Formula & Symmetry & Functional & Result \\
\hline
AlB$_4$P$_5$ & R3m, no. 160 & PET-OMat-S (machine-learned potential) & polycrystalline shear modulus in the Voigt-Reuss-Hill approximation 99.06 GPa; E$_{VRH}$ 234.8 GPa; elastic constant C$_{11}$ 248.6 GPa; elastic constant C$_{12}$ 34.46 GPa; elastic constant C$_{13}$ 59.83 GPa; elastic constant C$_{33}$ 329.0 GPa \\
WMo3Ru4 & P-6m2 & MACE-MPA-0 (machine-learned potential) & polycrystalline shear modulus in the Voigt-Reuss-Hill approximation 84.04 GPa; E$_{VRH}$ 228.9 GPa; elastic constant C$_{11}$ 379.8 GPa; elastic constant C$_{12}$ 210.2 GPa; elastic constant C$_{13}$ 211.5 GPa; elastic constant C$_{33}$ 471.0 GPa \\
vanadium tantalum carbide (VTaC$_2$) & P4mm, no. 99 & PET-OMAD-S (machine-learned potential) & polycrystalline shear modulus in the Voigt-Reuss-Hill approximation 173.7 GPa; E$_{VRH}$ 434.9 GPa; elastic constant C$_{11}$ 536.7 GPa; elastic constant C$_{12}$ 231.7 GPa; elastic constant C$_{13}$ 127.3 GPa; elastic constant C$_{33}$ 589.7 GPa \\
lithium cobalt bromide (LiCoBr$_4$) & I-4, no. 82 & r²SCAN & polycrystalline shear modulus in the Voigt-Reuss-Hill approximation 4.25 GPa; E$_{VRH}$ 10.75 GPa; ω$_{max}$(Γ) of the simulation cell 314.1 1/cm; largest single-site spin moment (m$_{max}$) 2.755 μ_B; Poisson's ratio from the Hill-averaged bulk and shear moduli 0.265; longitudinal wave velocity of the polycrystalline aggregate 1.968 km s⁻¹ \\